DFT results

La4Te2Br3 in P-3m1 by optB86b-vdW → barrier height for layer gliding 2.02 meV/Å^2, sliding energy barrier (higher value if there are two interlayer gaps) 2.02 meV/Å^2
CdMgTe2 in I-42d by the study of doping limits (r²SCAN+rVV10, against HSE06's band edges) → p-type Fermi-level pinning energy above the valence-band maximum 0.13 eV, EC − EF at the n-type doping limit 0.12 eV
Fe6BP in C2, (20-1) surface by RPBE (remark: on (20−1), next to B and Fe) → ΔE‡(N2* dissociation, RPBE) 1.91 eV, dissociative adsorption barrier of gas-phase N2 (RPBE) 1.62 eV, RPBE energy of N2 fragments coadsorbed on neighboring sites -0.06 eV, ETS for N2 dissociation in RPBE 1.623 eV
LiNbO3-type zinc metatitanate in R3c by G0W0@r²SCAN → G0W0 onset of fast impact ionisation for electrons 7.6 eV, G0W0 electron lifetime at 15 eV above the CBM 0.89 fs, calculated Eg (G0W0, as used in the ionization rates) 4.88 eV [experiment: ZnTiO3 (R-3): band gap = 3.06 eV]
Bi8Se3 in R-3m by rev-vdW-DF2 → crystal density 8.87 g/cc, energy relative to competing phases 7 meV atom⁻¹, total density of states (TDOS) at EF 0.09 per eV per atom
Sn2MgSr2Li in P21/c by r2SCAN → shear modulus G 23 GPa, elastic modulus (E) 57 GPa
ZnSnB2O6 in R-3 by HSE06 with spin-orbit coupling where it matters, over all directions → me* 0.55 mₑ
In4Sb2Se9 in P21/m by HSE06+D3 → magnetic moment per atom 0.00 μB per atom